DFT results

With r2SCAN+rVV10//rev-vdW-DF2, we obtain for the reaction Ru(cod)(CO)3* → Ru(cyclo[CCH2CH2CHCHCH2CH2CH])(CO)3* + H* on Ru(0001) precovered with 7.5 CO per nm² (1.59 nm² cell, cod: 1,5-cyclooctadiene) (remark: the same calculation in rev-vdW-DF2 missed its lab check on clean surfaces' barriers; a ligand is bound by another atom than usual) an intrinsic activation energy of the surface step, from the adsorbed reactant of 0.54 eV.
With r2SCAN+rVV10//rev-vdW-DF2, we obtain for the reaction MoCp2Cl2* → Mo(cyclo[CCHCHCHCH])CpCl2* + H* on Mo(110) precovered with 1.7 (Cp) per nm² (slab area 1.75 × 10⁻¹⁴ cm² per cell) (remark: the same calculation in rev-vdW-DF2 missed its lab check on clean surfaces' barriers; an adsorbed state may be short-lived; the barrier may be too low, as DFT didn't follow the whole path) an intrinsic activation energy of the surface step, from the adsorbed reactant of 0.45 eV.
With r2SCAN+rVV10//rev-vdW-DF2, we obtain for H<sub>2</sub>O<sub>2</sub>* decomposition to OOH* + H* over Ir(111) in the presence of coadsorbed ethylcyclopentadienyl (EtCp) at 1.9 nm⁻² (slab area 1.61 × 10⁻¹⁴ cm² per cell) (remark: the same calculation in rev-vdW-DF2 missed its lab check on clean surfaces' barriers) an intrinsic activation energy of the surface step, from the adsorbed reactant of 0.40 eV.
Calculations on the reaction N2H4* → NH2NH* + H* on Rh(211) precovered with 5.6 Cl per nm² (1.07 nm² cell) with r2SCAN+rVV10//rev-vdW-DF2 (remark: the same calculation in rev-vdW-DF2 missed its lab check on clean surfaces' barriers; the layer rearranges into a higher form than its reference, and a lower one may exist; the slab's lower magnetic state isn't used) yield an intrinsic activation energy of the surface step, from the adsorbed reactant of 1.04 eV, a reverse activation barrier from the separately adsorbed products of 0.92 eV and a coverage-induced shift of the transition-state energy from its clean-surface value, both relative to the gas phase of 0.22 eV.
With optB88-vdW//rev-vdW-DF2, we obtain for the reaction AlH3(N(CH3)3)* → AlH3* + N(CH3)3* on Al/Ni-terminated NiAl(110) precovered with 0.6 iPr-amd per nm² (1.64 nm² cell, iPr-amd: N,N'-diisopropylacetamidinate) (remark: the same calculation in rev-vdW-DF2 missed its lab check on clean surfaces' barriers; only an estimate, as no saddle converged) an intrinsic activation energy of the surface step, from the adsorbed reactant of 0.60 eV and an E<sub>TS</sub> − E(gas-phase reactant) of -1.24 eV.
With r2SCAN+rVV10//rev-vdW-DF2, we obtain for the reaction Al(C2H5)3F* → Al(C2H5)2F* + C2H5* on Al/Ru-terminated RuAl(110) (remark: the same calculation in rev-vdW-DF2 missed its lab check; a bond is so stretched that an adsorbate may be little more than its pieces; the slab's lower magnetic state isn't used) an intrinsic activation energy of the surface step, from the adsorbed reactant of 0.03 eV.